First-principles data

Within ωB97M-V/SMD//B3LYP-D4, the aqueous cleavage of the Si-N bond of Si(CH3)(OH)2-NHSiH3 (a cluster model of SiCN) by acid hydrolysis with H3O⁺ (3 further explicit waters, etchant at 1 mol/L, associative path) (remark: this method missed its lab check) is found to have a reactant-complex free energy at 25 °C, referenced to the free reactants of 21.0 kJ mol⁻¹, a Gibbs free energy change at 25 °C from the separated reactants to transition state 1 (Si-O bond-forming step) of 39.7 kJ mol⁻¹, a G_rel of the intermediate (adduct, 25 °C, separated reactants as reference) of 24.5 kJ mol⁻¹, a free energy of the second transition state (Si–N bond breaking and hydrogen transfer) with respect to the isolated reactants at 25 °C of 40.7 kJ mol⁻¹ and a G_rel of the product complex (25 °C, reference: infinitely separated reactants) of -31.3 kJ mol⁻¹.

Within PBE0-D3(BJ)/SMD//B3LYP-D4, aqueous Ga-As scission with HBr as the etching species (GaCl2(H2O)-AsH2 cluster for GaAs) (explicit solvation by 3 extra waters, 1 molar etchant in preassociated form, bond from metal to entering group formed first) (remark: this method missed its lab check; includes the metal's uptake of water; the metal may hold too few waters) is found to have a reactant-complex free energy at 25 °C, referenced to the free reactants of 3.6 kJ mol⁻¹, a free energy of TS1 (H transfer) relative to isolated reactants at 25 °C of 32.6 kJ mol⁻¹, a Gibbs energy of the first intermediate relative to the separated reactants (with the bond whole and no new group other than water on the metal, 25 °C) of 10.4 kJ/mol, a free energy of the second transition state (formation of the Ga–Br bond) relative to the isolated reactants at 25 °C of 33.6 kJ mol⁻¹, a ΔG(separated reactants → Int2) at 25 °C, with the bond still intact and a new ligand other than water on the metal of 6.5 kJ mol⁻¹ and a G_rel of the product complex (25 °C, reference: infinitely separated reactants) of -15.2 kJ mol⁻¹.

the aqueous cleavage of the Si-N bond of Si(NHSiH3)(NH2)2-NHSiH3 (a cluster model of silicon nitride) by HF2⁻ (3 further explicit waters, etchant at 1 mol/L, associative path) was studied in ωB97M-V/SMD//B3LYP-D4 (remark: this method missed its lab check), where its reactant-complex free energy at 25 °C, referenced to the free reactants equals 23.1 kJ mol⁻¹, its Gibbs free energy change at 25 °C from the separated reactants to transition state 1 (Si-F bond-forming step) equals 30.2 kJ mol⁻¹, its ΔG of the first intermediate (adduct) vs. separated reactants at 25 °C equals -25.5 kJ mol⁻¹, its Gibbs energy ΔG at 25 °C of transition state 2 (2 hydrogen transfers) referenced to infinitely separated reactants equals 40.2 kJ mol⁻¹, its free energy of intermediate 2 (an adduct) with respect to the isolated reactants at 25 °C equals 36.3 kJ mol⁻¹ and its relative Gibbs energy of intermediate 3 (adduct, 25 °C, separated reactants = 0) equals 43.1 kJ mol⁻¹.

the aqueous cleavage of the Si-O bond of Si(CH3)3-OSi(OH)3 (a cluster model of a silylated oxide or low-k film) by water (+3 explicit H2O, pure H2O, direct, no adduct) was studied in DLPNO-CCSD(T)/CBS//B3LYP-D4 plus ωB97M-V/SMD solvation (remark: this method missed its lab check), where its reactant-complex free energy at 25 °C, referenced to the free reactants equals 12.1 kJ mol⁻¹, its transition-state free energy relative to infinitely separated reactants at 25 °C (new Si–O bond forms as old Si–O bond breaks, with 3 H transfers) equals 156.4 kJ mol⁻¹ and its G_rel of the product complex (25 °C, reference: infinitely separated reactants) equals 28.7 kJ mol⁻¹.